First-principles data

Formula & Symmetry & System & Functional & Theoretical E$_{gap}$ [eV] & experiment \\
\hline
hcp Cd & P63/mmc & at 1 GPa & PBEsol+D3(BJ) & 0.00 & Cd (P63/mmc) at ambient pressure: band gap 0 eV (a metal, no gap) \\